Within r²SCAN, the (51-1) surface of η2-CuAl (space group C2/m) is found to have an E_vac − EF of 4.67 eV.

HfCuGe2 (112) (space group P4/nmm) was studied in r²SCAN, where its E_vac − EF equals 4.56 eV.